O at the Σ13 symmetric tilt grain boundary of fcc Cu with boundary plane (320) and tilt axis [001] (0.69 nm² per solute atom) was studied in r2SCAN (remark: this method missed its lab check), where its solute trapping energy at the most stable trap site relative to an interstitial site in bulk Cu, negative if trapped equals -1.14 eV.

N at the coincidence interface between Cu(111) and N-terminated TiN(111) (solute coverage 1 atom per 0.66 nm², 4:3 coincidence cell, 30° rotation, TiN strained -2.4% and -2.4%) was studied in r2SCAN (remark: not checked against measurements; an idealized interface, with no sites tried inside the TiN), where its solute trapping energy at the most stable trap site relative to an interstitial site in bulk Cu, negative if trapped equals -0.04 eV.

Within rev-vdW-DF2, H at the coincidence interface of Cu(111) with two sheets of graphene (one solute atom per 0.66 nm², matched at 12:13 surface cells, rotated by 16.1°, graphene strained by -1.5% and -1.5%) (remark: not checked against measurements; an idealized interface, with no sites tried inside the graphene) is found to have a solute trapping energy at the most stable trap site relative to an interstitial site in bulk Cu, negative if trapped of -0.61 eV.

N at the coincidence interface of Cu(111) with N-terminated WC-type TaN(0001) (solute coverage 1 atom per 0.66 nm², 4:3 coincidence cell, 30° rotation, TaN strained -0.6% and -0.6%) was studied in PBEsol (remark: not checked against measurements; an idealized interface, with no sites tried inside the TaN), where its solute trapping energy at the most stable trap site relative to an interstitial site in bulk Cu, negative if trapped equals -0.03 eV.